First-principles data

## Bi2WO6 in P2/c
DFT-HSE06 results
calculated least direct gap: 3.34 eV
density: 9.20 g/cm³
experiment: Bi2WO6 (Pca21): density 9.5 g/cm³

## Ag1 Sb1 Te4 Tl2 in I-42m, No. 121
r2SCAN+rVV10 results
density: 7.49 g/cm³
cohesive energy: 2.74 eV/atom
states at Fermi level: 0.018 per eV per atom

## Ca1 Cs2 F6 V1 in Fm-3m, No. 225
r2SCAN+U results
volume: 16.9 Å³ per atom

## H2 K4 Mn3 O6 in C2, No. 5
DFT-r2SCAN results
density: 2.98 g/cm³
energy above competing phases: 91 meV/atom
cohesive energy: 3.88 eV/atom

## La2 Ni1 O6 Rh1 in P2_1/c, No. 14
DFT-HSE06 results
net moment: 0.00 μB per atom

## Cu6CoO8 in Fm-3m
DFT-r2SCAN results
energy of formation: -0.77 eV per atom

## Ru1 S1 Se1 in P2_13, No. 198
DFT-HSE06 results
calculated least direct gap: 1.70 eV

## F6 Pb2 Zn1 in Imm2, No. 44
DFT-HSE06 results
net moment: 0.00 μB per atom

## B2 Cs1 Nb1 O6 in Pmn2_1, No. 31
r2SCAN+rVV10 results
density: 3.94 g/cm³
energy above competing phases: -5 meV/atom
cohesive energy: 6.47 eV/atom

## alpha-Bi2O3 in P21/c
DFT-HSE06 results
calculated least direct gap: 3.59 eV
experiment: Bi2O3 (β, tetragonal, P-421c): band gap 2.58 eV

## beta-MnS
DFT-r2SCAN results
largest atomic moment: 4.12 μB
magnetisation: 0.00 T
lead of parallel spins over the best other order: -195.2 meV per magnetic atom
experiment: ordered moment 5 μB (β, zinc blende, for Mn)

## Au1 La1 Pt1 in P4/nmm, No. 129
r2SCAN+rVV10 results
density: 13.18 g/cm³
cohesive energy: 5.69 eV/atom
states at Fermi level: 0.358 per eV per atom